{"compound": "tetragonal Pd12Sn3Ti", "space_group": "#123", "system": "neutral vacancy on the palladium sublattice (VPd) (site 5 of 5), 32 atoms per supercell, pure elements as reference", "method": "DFT-PBEsol", "defect formation energy [eV]": 1.3}
{"compound": "triclinic CSi7Sn8", "space_group": "#1", "system": "neutral vacancy on the silicon sublattice (VSi) (site 3 of 7), 32-atom supercell", "method": "DFT (r2SCAN)", "density of states within about 0.4 eV of the Fermi level [states/eV per atom]": 0.182}
{"compound": "orthorhombic AsNiY", "space_group": "#63", "method": "SevenNet-l3i5 (machine-learned potential)", "shear modulus (Hill average) [GPa]": 42.82, "Young's modulus (Hill average) [GPa]": 113.6, "highest zone-centre vibration of the computed cell [cm⁻¹]": 242.3, "Poisson's ratio (Hill average)": 0.326, "longitudinal speed of sound in a polycrystal [km/s]": 5.001, "transverse speed of sound in a polycrystal [km/s]": 2.539}
{"compound": "monoclinic Au2PdSb2Sn2 (110)", "space_group": "#12", "system": "11.9 Å thick", "method": "r²SCAN+SOC", "work function [eV]": 4.5}
{"compound": "tetragonal Ge2Ir2Th", "space_group": "#129", "system": "neutral vacancy on the thorium sublattice (VTh), 40-atom supercell", "method": "vdW-DF2", "density of states within about 0.4 eV of the Fermi level [states/eV per atom]": 0.504}
{"compound": "trigonal BaIrO6Pt", "space_group": "#149", "system": "neutral native platinum interstitial (Pt_i), 27-atom supercell", "method": "hybrid DFT (HSE06)", "remark": "doubtful", "theoretical widest gap near the Fermi level [eV]": 0.873}
{"compound": "cubic AlMn2Mo (110)", "space_group": "#225", "system": "4.1 Å thick", "method": "DFT (r2SCAN)", "remark": "doubtful", "density of states within about 0.2 eV of the Fermi level [states/eV per atom]": 0.862, "spin polarisation near the Fermi level [%]": -6.68, "largest spin moment on one atom [μB]": 3.705}
{"compound": "tetragonal As2CaCu6", "space_group": "#123", "system": "neutral boron interstitial defect (B_i), 36 atoms per supercell, pure elements as reference", "method": "DFT (r2SCAN)", "defect formation energy [eV]": 1.7}